Simulation summary

Formula & Symmetry & Case & Theory & Remark & Result \\
\hline
dysprosium arsenate (DyAsO4) & I4_1/amd, No. 141 & - & r²SCAN & - & rms displacement at 298 K (Dy, c) 0.057 Å; rms displacement at 298 K (Dy, perpendicular to c) 0.067 Å; rms displacement at 298 K (As, c) 0.053 Å; rms displacement at 298 K (As, perpendicular to c) 0.066 Å; rms displacement at 298 K (O, c) 0.076 Å; rms displacement at 298 K (O, perpendicular to c) 0.096 Å \\
ErPS & Pnma & - & r²SCAN & - & highest polar longitudinal frequency 396 cm-1 \\
melilite-type Sr2MnSi2O7 & - & - & r2SCAN+U & - & mean on site force constant (Sr) 103 N/m; mean on site force constant (Mn) 196 N/m; mean on site force constant (Si) 750 N/m; mean on site force constant (O) 287 N/m \\
Y3InO6 & Cmc21 & electrons & r2SCAN + spin-orbit coupling & - & highest power factor over relaxation time (300 K) 2.9 ×10¹⁰ W/(m K² s); highest power factor over relaxation time (600 K) 7.7 ×10¹⁰ W/(m K² s); highest power factor over relaxation time (900 K) 13 ×10¹⁰ W/(m K² s) \\
MgZnGeO4 & P4_122, No. 91 & - & r²SCAN & - & mean phonon frequency (Mg) 349 cm-1; mean phonon frequency (Zn) 184 cm-1; mean phonon frequency (Ge) 295 cm-1; mean phonon frequency (O) 474 cm-1 \\
SrAs & P-62m & holes & HSE06 + spin-orbit coupling & - & Seebeck coefficient at 300 K (doping 1e+18 per cm³) 420 μV/K; Seebeck coefficient at 300 K (doping 1e+19 per cm³) 228 μV/K; Seebeck coefficient at 300 K (doping 1e+20 per cm³) 82 μV/K; Seebeck coefficient at 300 K (doping 1e+21 per cm³) 31 μV/K \\
MgScInSe3 & Cmcm & - & r2SCAN+rVV10 & has imaginary modes; without LO-TO splitting & top optical phonon 368 cm-1 \\
potassium aluminum telluride (KAlTe2) & I4/mcm, No. 140 & - & r2SCAN+rVV10 & - & volume 31.7 Å³/atom \\
Hf-Ru-Ir-Ga compound HfRuIrGa & F-43m, No. 216 & - & r²SCAN & - & mean on site force constant (Hf) 258 N/m; mean on site force constant (Ru) 212 N/m; mean on site force constant (Ir) 221 N/m; mean on site force constant (Ga) 125 N/m \\
potassium palladium sulfide (K2PdS2) & Immm, No. 71 & T = 600 K & r²SCAN & - & median speed (heat carriers along the best direction) 2.2 km/s; median lifetime (heat carriers along the best direction) 2.0 ps \\
platinum indium gallium oxide (PtIn6Ga2O8) & Fm-3m, No. 225 & hole transport & r2SCAN + spin-orbit coupling & The undoped crystal's own electrons and holes change the coefficient by 10 μV/K or more up to 10¹⁸ per cm³ at 600 K and up to 10¹⁹ at 900 K, and the second set's often at heavier doping and lower temperature too. Those values, of which some even have their sign reversed, hang on the gap, and on giving electrons and holes the same relaxation time. r2SCAN usually makes a gap too narrow. HSE06 gives these bands a gap of 1.47 eV; The holes are so heavy that they may hop rather than move in bands, which the calculation assumes & Seebeck coefficient at 900 K (doping 1e+18 per cm³) -381 μV/K; Seebeck coefficient at 900 K (doping 1e+19 per cm³) 450 μV/K; Seebeck coefficient at 900 K (doping 1e+20 per cm³) 426 μV/K; Seebeck coefficient at 900 K (doping 1e+21 per cm³) 225 μV/K \\
gold tin fluoride (Au2SnF8) & P-1, No. 2 & n-type carriers & HSE06 + spin-orbit coupling & - & highest power factor over relaxation time (300 K) 20 ×10¹⁰ W/(m K² s); highest power factor over relaxation time (600 K) 21 ×10¹⁰ W/(m K² s); highest power factor over relaxation time (900 K) 17 ×10¹⁰ W/(m K² s) \\
Zr2N2Se & P63/mmc & - & r²SCAN & - & percent change of axes for 1 percent of volume (a) 0.31; percent change of axes for 1 percent of volume (c) 0.38 \\
V-Pd compound VPd2 & Immm, No. 71 & - & r²SCAN & - & mean on site force constant (V) 118 N/m; mean on site force constant (Pd) 156 N/m \\
KLuP2O7 & P21/c & - & r²SCAN & - & rms displacement along one axis at 0 K (K) 0.072 Å; rms displacement along one axis at 0 K (Lu) 0.032 Å; rms displacement along one axis at 0 K (P) 0.043 Å; rms displacement along one axis at 0 K (O) 0.064 Å \\
Ba3Te2S & P-3m1, No. 164 & hole transport & HSE06 + spin-orbit coupling & - & highest power factor over relaxation time (300 K) 2.9 ×10¹⁰ W/(m K² s); highest power factor over relaxation time (600 K) 11 ×10¹⁰ W/(m K² s); highest power factor over relaxation time (900 K) 22 ×10¹⁰ W/(m K² s) \\